{"compound": "LaLi5F8", "space_group": "No. 119", "method": "HSE06", "mean atomic volume [Å^3/atom]": 11}
{"compound": "Hf2TiPt9", "space_group": "No. 164", "system": "-0.75% isotropic strain within the (0001) plane", "method": "r²SCAN", "softest optical mode frequency at q = 0 (negative if unstable) [cm^-1]": 67.98}
{"compound": "Mg2Rh3In", "space_group": "No. 65", "method": "r²SCAN", "ΔHf [eV atom⁻¹]": -0.5}
{"compound": "NbSe4", "space_group": "P4/mcc", "method": "GGA-PBEsol", "B0 [GPa]": 56}
{"compound": "trilithium arsenide", "space_group": "No. 194", "method": "GGA-PBEsol", "highest Gamma-point phonon wavenumber of the calculated cell [cm^-1]": 463.9}
{"compound": "Zr3Ti3CuSe2", "space_group": "No. 189", "method": "rev-vdW-DF2", "mean atomic volume [Å^3/atom]": 17}
{"compound": "GaAl3P2As2", "space_group": "No. 160", "method": "N12", "mean atomic volume [Å^3/atom]": 21}
{"compound": "BaSr2Pb3Se5S", "space_group": "No. 1", "method": "GGA-PBEsol", "mean high-frequency relative permittivity": 8.461, "polarization-averaged long-wavelength refractive index": 2.909}